First-principles data

fluorinated monoclinic HfO2(-111), with 18.3 F per nm², one impact of a neutral 25 eV Xe atom, incident along the normal, on a line that passes 1.14 Å from F 1.0 Å above the top and 1.30 Å from Hf 0.5 Å below the top, slab at 0 K; r²SCAN molecular dynamics (remark: not checked against measurements; the total energy wasn't well conserved; one trajectory, not a mean); kinetic energy of the reflected Xe: 4.04 eV; share of its energy that the reflected Xe keeps: 16.2 %
an O vacancy with added NH near the interface of amorphous SiO2 on amorphous InGaZnO4 (model 2), 2.3 Å into the amorphous InGaZnO4 from interface 1; HSE06 hybrid DFT (remark: one site in one model; the passivant doesn't stay bonded at the defect; the defect moves or rebonds away from this site); net spin moment (charge state +5): 1 μB; largest Hirshfeld spin of one atom, on N (charge state +5): 0.52 μB
O4 Si1 Zr1 (I4₁/amd), Pd(Zr) center; r2SCAN meta-GGA; Bader charge of the Pd atom (defect charge 0): 1.61 e; Bader charge of the Pd atom (defect charge -1): 1.44 e; Bader charge of the Pd atom (defect charge -2): 1.22 e; Bader charge of the Pd atom (defect charge -3): 0.73 e
F/SiO₂(101) (α-cristobalite, F coverage 4.9 nm⁻²), recoil ejection of Si from the surface, Si atom 2.44 Å below the topmost atom, with 4 Si-O bonds to the surface, 32.23 eV recoil along the outward surface normal, 1.63 nm² cell, 0 K, single trajectory; r²SCAN molecular dynamics; kinetic energy of the Si along the normal (at 3.71 fs): 27.66 eV; kinetic energy of the Si along the normal (at 7.8 fs): 22.21 eV; kinetic energy of the Si along the normal (at 11.4 fs): 20.15 eV; kinetic energy of the Si along the normal (at 16.03 fs): 16.06 eV; kinetic energy of the Si along the normal (at 21.25 fs): 12.62 eV; kinetic energy of the Si along the normal (at 27.21 fs): 9.28 eV
monoclinic Ga₂O₃, substitutional vanadium on the Ga site, 1×10²⁰ defects per cm³ on octahedral gallium sites, each of charge +2, ignoring scattering by free electrons and holes; HSE06 (partly with r²SCAN force constants) + T-matrix and Boltzmann transport (remark: the same calculation in r2SCAN missed its lab check on dopants that give free carriers; the defect's scattering is probably a little low; the change in the bonds probably reaches beyond the atoms calculated); mean phonon-defect scattering rate (1.5 THz): 9.0 ns⁻¹; mean phonon-defect scattering rate (2 THz): 42 ns⁻¹; mean phonon-defect scattering rate (3 THz): 140 ns⁻¹; mean phonon-defect scattering rate (4 THz): 91 ns⁻¹; mean phonon-defect scattering rate (6 THz): 72 ns⁻¹
Ir1 Si1 (Pnma), Ga(Ir) center; r2SCAN meta-GGA; Bader charge of Ga: 0.61 e; magnetic moment of Ga: 0 μB; relaxation volume: 4.3 Å³; shortest Ga-Si distance: 2.50 Å; shortest Ga-Ir distance: 2.64 Å
Rh (Fm-3m), randomly placed Re atoms on Rh sites, 2.9 per 100 lattice sites; r²SCAN on PBEsol geometries; density of states at the Fermi level: 1.1 states/(eV atom)
ZrN(100) surface carrying 9.5 adsorbed fluorine atoms per nm², with no adsorbates beforehand, lateral cell area of 0.84 nm²; RPBE//r²SCAN+rVV10 (remark: a rebuilt layer, which a real surface needn't reach; its electronic state is in doubt); work function: 5.21 eV; change in work function from the unmodified surface: 3.08 eV